compound  case  functional  remark  result
gaseous RuO3  name: ruthenium trioxide  PBE0-D3(BJ)//ωB97X-D3(BJ)  not checked against measurements; the double hybrid and the other functionals disagree  first adiabatic ionization energy 10.86 eV; anion vertical detachment energy 3.30 eV
gaseous CH3F  name: fluoromethane  r2SCAN-D4//ωB97X-D3(BJ)  -  first adiabatic ionization energy 12.07 eV
gaseous Ir(allyl)2  name: bis(allyl)iridium  ωB97M-V//ωB97X-D3(BJ)  not checked against measurements  first adiabatic ionization energy 6.71 eV; vertical first electron affinity 1.04 eV; EA_adiab 1.29 eV; anion vertical detachment energy 1.39 eV
gaseous SbCl2(OEt)  name: dichloro(ethoxo)antimony  CCSD(T)//ωB97X-D3(BJ)  not checked against measurements; the ion is at best metastable  first adiabatic ionization energy 9.87 eV
gaseous BCl2(NMe2)  name: dichloro(dimethylamino)borane  CCSD(T)//ωB97X-D3(BJ)  not checked against measurements  first adiabatic ionization energy 9.22 eV
gaseous H2O2  name: hydrogen peroxide  r2SCAN-D4//ωB97X-D3(BJ)  -  first adiabatic ionization energy 10.29 eV
gaseous GeCl2(NEt2)  name: dichloro(diethylamido)germanium  ωB97M-V//ωB97X-D3(BJ)  not checked against measurements; the ion is at best metastable  first adiabatic ionization energy 7.22 eV
gaseous C2H3Cl  name: chloroethylene  r2SCAN-D4//ωB97X-D3(BJ)  -  first adiabatic ionization energy 9.63 eV
gaseous AsF3  name: arsenic trifluoride  CCSD(T)//ωB97X-D3(BJ)  not checked against measurements  first adiabatic ionization energy 12.28 eV; EA_adiab 0.51 eV; anion vertical detachment energy 2.89 eV
gaseous B(NH2)3  name: triaminoborane  PBE0-D3(BJ)//ωB97X-D3(BJ)  not checked against measurements  first adiabatic ionization energy 8.73 eV
gaseous [CuBr]2  name: copper monobromide dimer  r2SCAN-D4//ωB97X-D3(BJ)  not checked against measurements  first adiabatic ionization energy 8.30 eV; vertical first electron affinity 1.03 eV; AEA (anion rearranges) 1.82 eV; anion vertical detachment energy (after anion rearrangement) 2.50 eV
gaseous TiCl2Br2  name: dibromodichlorotitanium  r2SCAN-D4//ωB97X-D3(BJ)  not checked against measurements  first adiabatic ionization energy 10.32 eV; vertical first electron affinity 2.00 eV; EA_adiab 2.52 eV; anion vertical detachment energy 2.80 eV
gaseous AuCl2  name: gold dichloride  PBE0-D3(BJ)//ωB97X-D3(BJ)  not checked against measurements; a ground state's spin is unsure  first adiabatic ionization energy 10.71 eV
gaseous MoMeF4  name: tetrafluoro(methyl)molybdenum  B2GP-PLYP-D3(BJ)//ωB97X-D3(BJ)  not checked against measurements; a ground state's spin is unsure  first adiabatic ionization energy 9.24 eV
gaseous C2H2N3 (SMILES C1=NC=N[N]1)  -  ωB97M-V//ωB97X-D3(BJ)  not checked against measurements; a ground state's spin is unsure  first adiabatic ionization energy 10.23 eV
gaseous CH3CH2CH2CHOH  -  ωB97M-V//ωB97X-D3(BJ)  not checked against measurements  first adiabatic ionization energy 6.37 eV
gaseous nPrCOOH  name: butyric acid  PBE0-D3(BJ)//ωB97X-D3(BJ)  not checked against measurements  adiabatic IP (cation undergoes rearrangement) 9.15 eV
gaseous CF2CFCF2CF2  -  ωB97M-V//ωB97X-D3(BJ)  not checked against measurements  first adiabatic ionization energy 8.59 eV
gaseous GeClBr3  name: tribromochlorogermane  r2SCAN-D4//ωB97X-D3(BJ)  not checked against measurements  first adiabatic ionization energy 10.19 eV; vertical first electron affinity 1.30 eV; EA_adiab 2.38 eV; anion vertical detachment energy 3.46 eV
gaseous SiOI  name: iodooxosilicon  r2SCAN-D4//ωB97X-D3(BJ)  -  first adiabatic ionization energy 8.81 eV
gaseous BH2Me  name: methylborane  r2SCAN-D4//ωB97X-D3(BJ)  -  first adiabatic ionization energy 10.59 eV
gaseous Se(SH)  name: (sulfanyl)selenium  PBE0-D3(BJ)//ωB97X-D3(BJ)  not checked against measurements; a ground state's spin is unsure  first adiabatic ionization energy 9.06 eV
gaseous S3  name: trisulfur  PBE0-D3(BJ)//ωB97X-D3(BJ)  not checked against measurements  adiabatic IP (cation undergoes rearrangement) 9.07 eV; vertical first electron affinity 2.36 eV; anion vertical detachment energy 2.62 eV
gaseous n-C3F7I  name: heptafluoro-1-iodopropane  r2SCAN-D4//ωB97X-D3(BJ)  -  first adiabatic ionization energy 9.90 eV